Computed values

rev-vdW-DF2 gives MoO2Br2* → MoO2Br* + Br* on Mo(321) precovered with 10.8 O/nm² (periodic surface cell of 1.11 square nanometres) (remark: the layer rearranges into a higher form than its reference, and a lower one may exist) a TS Mo···Br distance (bond cleavage) of 3.92 angstrom, a magnitude of the TS imaginary frequency with the slab atoms held fixed of 42 cm-1, a net Bader charge of the adsorbate at the transition state of -1.91 e and a ZPVE correction to the forward barrier height of -0.01 eV.